Formula  Space group  Case  Method  Result
B2GeMg2Rh5  P4/mbm  point defect Zn_Mg, with 12.5% zinc  HSE06  near-Fermi-level density of states (DOS, window half-width ≈ 0.4 eV) 0.146 states/eV per atom
Li3RhH4  Cmcm  Ni substituting for Rh, 1 in 8  r²SCAN  theoretical width of the largest electronic gap close to E_F 0.421 eV; theoretical HOMO-LUMO energy gap ΔE_HL 0.000 eV